With r2SCAN+U, we obtain for Co2Te3O8 (C2/c, #15) a shear modulus of 29 GPa and a Young's modulus of 74 GPa. With DFT-r2SCAN, we obtain for ScSb15O24 (Pm, #6) an energy of formation of -1.50 eV per atom.